First-principles data

We ran optPBE-vdW on the (010) surface of NiCo2Se4 in C2/m (8.9 Å film) (remark: doubtful: it includes the strain energy of another functional's geometry) and found that its surface energy σ is 0.7 J/m2.

We ran SevenNet-l3i5 (machine-learned potential) on the (0 1 0) AgCu5 surface in Cmmm (5.5-Å-thick slab) and found that its surface energy σ is 1.5 J/m2.

When the (11-20) Ti2VMoC4 surface in R3m (7.5-Å-thick slab) is calculated with r2SCAN+SOC (remark: doubtful: it includes the strain energy of another functional's geometry), the surface energy σ is 3.2 J/m2.

When the (10-10) MgRh2 surface in P63/mmc (4.4-Å-thick slab) is calculated with HSE12 (remark: doubtful: it includes the strain energy of another functional's geometry), the surface energy σ is 1.8 J/m2.

We ran DFT (LDA) on the (1 1 0) CuAl5 surface in Pmmm (9.0-Å-thick slab) (remark: doubtful: it includes the strain energy of another functional's geometry) and found that its surface energy σ is 1.0 J/m2.

We ran HSEsol on the (100) surface of SrRu2SiP in I4mm (8.2 Å film) (remark: doubtful: it includes the strain energy of another functional's geometry) and found that its surface energy σ is 2.0 J/m2.

When the (1 1 0) Co3PdNi2 surface in P4/mmm (7.1-Å-thick slab) is calculated with DFT-PBEsol, the surface energy σ is 2.4 J/m2.

We ran BLYP on the (001) surface of Ca2WO5 in C2 (21.5 Å film) (remark: doubtful: it includes the strain energy of another functional's geometry) and found that its surface energy σ is 0.6 J/m2.

We ran HISS+SOC on the (1 0 0) KLi2Sb surface in Pmmn (14.2-Å-thick slab) (remark: doubtful: it includes the strain energy of another functional's geometry) and found that its surface energy σ is 0.5 J/m2.

When the (0001) Sc4Pd2Ag surface in R-3m (14.8-Å-thick slab) is calculated with DFT-PBEsol, the surface energy σ is 1.1 J/m2.

When the (11-20) surface of PdAuIn in R-3m (6.6 Å film) is calculated with MS-B86bl (remark: doubtful: it includes the strain energy of another functional's geometry), the surface energy σ is 0.7 J/m2.

We ran DFT-HSE06 on the (0 0 1) Sr2Pd surface in Pnma (4.8-Å-thick slab) (remark: doubtful: it includes the strain energy of another functional's geometry) and found that its surface energy σ is 0.2 J/m2.

We ran PET-OMat-S (machine-learned potential) on the (10-11) surface of Ta6Fe7 in R-3m (8.2 Å film) and found that its surface energy σ is 2.9 J/m2.

When the (1 1 0) Ir3Ga2Al surface in P4/mmm (8.5-Å-thick slab) is calculated with DFT-r2SCAN, the surface energy σ is 1.5 J/m2.

We ran DFT (LDA) on the (11-20) Zr4CN3 surface in P-3m1 (8.0-Å-thick slab) (remark: doubtful: it includes the strain energy of another functional's geometry) and found that its surface energy σ is 3.0 J/m2.

When the (1 1 0) MnFe2CoNi2 surface in P4/mmm (5.2-Å-thick slab) is calculated with MEAM (force field), the surface energy σ is 2.0 J/m2.

We ran SOGGA on the (1 1 0) Ti3Cu surface in P4/mmm (6.1-Å-thick slab) (remark: doubtful: it includes the strain energy of another functional's geometry) and found that its surface energy σ is 2.1 J/m2.

We ran DFT-PBEsol on the (100) surface of SrMgPd in Pnma (7.5 Å film) and found that its surface energy σ is 0.9 J/m2.

When the (0 1 0) MgCu2SiSe3Te surface in Cm (12.2-Å-thick slab) is calculated with DFT-r2SCAN, the surface energy σ is 0.6 J/m2.

We ran DFT-PBEsol on the (10-10) Ba2In6Sn surface in P-3m1 (11.7-Å-thick slab) and found that its surface energy σ is 0.5 J/m2.

We ran DFT-HSE06 on the (110) surface of CuGeP2 in I-42d (5.6 Å film) (remark: doubtful: it includes the strain energy of another functional's geometry) and found that its surface energy σ is 0.9 J/m2.

We ran DFT-PBEsol on the (1 0 0) BaIrPtGa2 surface in P4/nmm (6.6-Å-thick slab) and found that its surface energy σ is 1.1 J/m2.

We ran HISS on the (110) surface of SrLaCoH6 in F-43m (5.1 Å film) (remark: doubtful: it includes the strain energy of another functional's geometry) and found that its surface energy σ is 0.9 J/m2.

When the (0 1 0) Cd3Se2Te surface in Cc (3.8-Å-thick slab) is calculated with PET-OMat-S (machine-learned potential), the surface energy σ is 0.2 J/m2.

When the (11-20) surface of CaYCu2Ge2 in P-3m1 (6.3 Å film) is calculated with DFT-HSE06 (remark: doubtful: it includes the strain energy of another functional's geometry), the surface energy σ is 1.4 J/m2.

We ran DFT-HSE06 on the (1 1 0) FePt4Zn surface in P4/mmm (5.8-Å-thick slab) (remark: doubtful: it includes the strain energy of another functional's geometry) and found that its surface energy σ is 1.9 J/m2.

We ran r2SCAN+rVV10 on the (110) surface of NbNi2Al in P4/mmm (17.6 Å film) and found that its surface energy σ is 2.4 J/m2.

When the (0 1 0) ScTi2N2 surface in Immm (6.2-Å-thick slab) is calculated with DFT-PBEsol, the surface energy σ is 1.9 J/m2.

When the (11-20) surface of HfZrCS in R3m (6.7 Å film) is calculated with MACE-MPA-0 (machine-learned potential), the surface energy σ is 1.9 J/m2.

When the (11-20) Mn3Fe2Co2 surface in R3m (3.6-Å-thick slab) is calculated with DFT-PBEsol (remark: doubtful), the surface energy σ is 3.1 J/m2.

We ran r2SCAN+rVV10 on the (0 1 0) FePdSb4 surface in P21/c (6.4-Å-thick slab) (remark: doubtful: the cells may differ in a second way, such as a distortion that only some of them made, so their differences needn't come from the stated change) and found that its surface energy σ is 0.9 J/m2.

When the (1 1 0) MnNi2Al3 surface in P4/mmm (4.0-Å-thick slab) is calculated with DFT-r2SCAN (remark: doubtful: it includes the strain energy of another functional's geometry), the surface energy σ is 1.7 J/m2.